Simulation summary

Li2BeSiO4 [C2221]; hybrid DFT (HSE06); calculated band gap: 7.7 eV
LiTlPbO4 [Imma]; hybrid DFT (HSE06); calculated band gap: 2.0 eV
EuPb2P2 [R-3m]; hybrid DFT (HSE06); calculated band gap: 0.0 eV
Rb3Cu5O4 [P2_1/c]; hybrid DFT (HSE06); calculated band gap: 3.0 eV